Simulation summary

| crystal | symmetry | method | remark | energy relative to the composition-weighted average of LaNb2Ru3 and LaTa2Ru3 in their P4/mmm forms [meV per atom] |
|---|---|---|---|---|
| intermetallic La2Ta3NbRu6 | I4mm | GGA-PBEsol | doubtful: the cell and its end members may not have kept one structure | -0.615 |